Calculated properties

We ran r²SCAN+D3(BJ)-ATM+SOC on a neutral Pt vacancy in BaPtBi [P-6m2] (24-atom cell, from the pure elements) (remark: doubtful: it includes the strain energy of another functional's geometry) and found that its defect formation energy is 0.41 eV.